Sn2Sc6N in Fm-3m, No. 225, neutral Sc_i center, 36-atom cell, chemical potentials of the pure elements | PET-OMat-S (machine-learned potential) | E_f: 4.14 eV
GaCsP in Immm, No. 71, Si_P center, 1 in every 10 substituted | r2SCAN | N(E) within ~0.4 eV of E_F: 0.236 states/eV per atom
M'-type TaLuO4, Ce_Lu center, 1 in every 4 substituted | HSE06 | calculated largest spacing between adjacent energy levels near the Fermi level: 3.034 eV | calculated HOMO-LUMO gap: 2.498 eV | net spin magnetic moment per cell: 1 Bohr magnetons | maximum spin magnetic moment on a single atom: 0.963 Bohr magnetons
BiSnAu in F-43m, No. 216 | r2SCAN (remark: doubtful) | N(E) within ~0.2 eV of E_F: 0.371 states/eV per atom
GaNiV in I4mm, No. 107, neutral Ni_V center, 27-atom cell, chemical potentials of the pure elements | PET-OMat-S (machine-learned potential) | E_f: 0.36 eV
AuCo2Zr2 in P4/mbm, No. 127, neutral V_Zr center, 30-atom cell, chemical potentials of the pure elements | HSE06 (remark: doubtful: it includes the strain energy of another functional's geometry) | E_f: -3.57 eV
Co5RhTi2 in I4/mmm, No. 139, neutral V_Rh center, supercell size: 32 atoms | r2SCAN | N(E) within ~0.4 eV of E_F: 0.715 states/eV per atom | spin polarisation of the electronic states near the Fermi level: -83.52 % | net spin magnetic moment per cell: 20.79 Bohr magnetons | maximum spin magnetic moment on a single atom: 1.444 Bohr magnetons
AlAsO4 (100) surface in Cmmm, No. 65, 6.0 Å thick film | HSE12 (remark: doubtful: it includes the strain energy of another functional's geometry) | surface energy σ: 2.33 J m-2
CoRuNi4Cu6 in Cm | PBEsol | cell volume per atom: 11.1 Å³/atom
Sc5As4Se in Immm, neutral O interstitial, 30-atom cell, from the pure elements | LDA (remark: doubtful: it includes the strain energy of another functional's geometry) | E_f: -2.64 eV
FrGaSSe in P-1 | PBEsol | bulk modulus B: 15 GPa
Pd2YLa in P4/mmm, No. 123, Pt_Pd center, 1 in every 16 substituted | PET-OMat-S (machine-learned potential) | substitutional energy: -0.69 eV
In3P2As (100) surface in C2, No. 5, 6.3 Å thick film | PBEsol+D3 (remark: doubtful: it includes the strain energy of another functional's geometry) | surface energy σ: 0.86 J m-2
SnNbK2O6 in Fm-3m, No. 225 | r2SCAN+rVV10 | N(E) within ~0.4 eV of E_F: 0.484 states/eV per atom
PbO2 in Pnnm, (010) surface, 12.5 Å film | HSEsol+SOC | calculated band gap E_g: 0.88 eV [experiment: bulk PbO2 (β, P42/mnm): optical gap 1.7 eV]
ScTe in P63/mmc, Bi substituting for Sc, 1 in 16 | r2SCAN | a-axis lattice constant: 4.168 Å | c lattice constant: 13.90 Å | average distance from the impurity site to the 6 nearest atoms: 3.119 Å | relative change in volume per atom: 2.941 %
Zn2Hg4Se3Te3 in Pm, No. 6, As_Te center (next to 4 Hg), 1 in every 6 substituted | r2SCAN (remark: doubtful: the moment doesn't fit the electron count, so bands are partly filled on this k-mesh) | net spin magnetic moment per cell: 0.629 Bohr magnetons | maximum spin magnetic moment on a single atom: 0.130 Bohr magnetons
TaLaBa2O6 in R-3, No. 148, Sc_Ba center, 1 in every 8 substituted | WC | calculated largest spacing between adjacent energy levels near the Fermi level: 3.094 eV | calculated HOMO-LUMO gap: 0.230 eV
AlV2Ti3 in Cmmm, No. 65 | WC | cell volume per atom: 15.1 Å³/atom
MoPtPd, (110) film, about 11 Å thick (on the ordered crystal's own axes), with Au for the outermost Pd | HSEsol | work function φ: 5.40 eV
Au10MoRe in Imm2, No. 44 | r2SCAN | cell volume per atom: 17.1 Å³/atom
La2Ag3Cu2 in C2/m, Pb substituting for Ag (11-fold site), 1 in 12 | PBEsol | substitutional energy: -0.10 eV
Y4CN (110) surface in Imma, No. 74, 10.0 Å thick film | r2SCAN | surface energy σ: 0.98 J m-2
Mo3S3I in R-3, No. 148, Te_I center, 1 in every 4 substituted | PBEsol | N(E) within ~0.4 eV of E_F: 0.501 states/eV per atom
Ti2PtAl3 in P63/mmc | r2SCAN | density: 6.557 g cm⁻³ | average nearest-neighbour interatomic distance: 2.675 Å | a-axis lattice constant: 5.180 Å | c lattice constant: 8.102 Å | mean separation ⟨d⟩ between titanium and its 16 closest neighbors: 3.025 Å
VTi5C3N3 in Pm, No. 6, O_N center (next to 5 Ti and 1 V), 1 in every 6 substituted | r2SCAN | N(E) within ~0.4 eV of E_F: 0.361 states/eV per atom
SrPb2Te3 in P-3m1, neutral Te vacancy (next to 3 Pb and 3 Sr), 24-atom cell | HSE06 | mean outward displacement of first-shell atoms from the defect site: -0.086 Å | maximum host-atom displacement: 0.333 Å
Al5Cu2Ni2Ru, (110) surface slab, thickness t ≈ 8 Å (ordered-cell indices), Ti substitution at the outermost Al sites | HSE06 | calculated band gap E_g: 0.00 eV
D022 Al3Nb, La_Nb center, 1 in every 9 substituted | r2SCAN | substitutional energy: 3.03 eV
NiNbZrSi2 (001) surface in C2/m, No. 12, 8.2 Å thick film | r2SCAN-L (remark: doubtful: it includes the strain energy of another functional's geometry) | surface energy σ: 1.94 J m-2
Mg3Zn3S4Se2 in Cm, neutral S vacancy (site 2 of 4), 36-atom cell, from the pure elements | PET-OMat-S (machine-learned potential) | E_f: 3.94 eV
AuIrLa3 in Cmcm, No. 63 | PBEsol | N(E) within ~0.2 eV of E_F: 0.854 states/eV per atom